Q: What does the study of a defect (r2SCAN+rVV10, against HSE06's band edges, with one trapped carrier's self-interaction removed) give for a Li substitutional on Zn in Zn2PbO4 in P4122?
A: The impurity formation energy for a Fermi level at the center of the band gap is 1.05 eV.